Simulation summary

When the (100) surface of GaAl2As3 (Pmn21) (10.0 Å film) is calculated with GGA-PBEsol, the surface formation energy is 0.78 J m-2.

When AsPt4S6Se5Zr2 (No. 8) (close pair) is calculated with HSE06+D3(BJ), the DOS within ~0.4 eV of EF is 0.126 states/eV per atom.